Co2ZrTi2Ge4 (space group C2/m) / DFT-HSE06 (remark: doubtful: it includes the strain energy of another functional's geometry) / formation energy referenced to the C2/m phases of Co2Ti3Ge4 and Co2Zr3Ge4 -27.77 meV atom⁻¹